Calculated properties

HSE06 (partly with r²SCAN force constants) + T-matrix and Boltzmann transport run on 4H-SiC, point defect Zn_Si, polytype 4H, site Si_h, q = -2, carrier scattering excluded, direction-averaged (remark: the same calculation in r2SCAN missed its lab check on dopants that give free carriers; the defect's scattering is probably a little low; from a small supercell, whose images affect the defect strongly) finished: defect concentration giving ΔκL/κL,0 = −10% at 300 K = 2.7e+18 cm⁻³, defect concentration giving ΔκL/κL,0 = −50% at 300 K = 7.2e+19 cm⁻³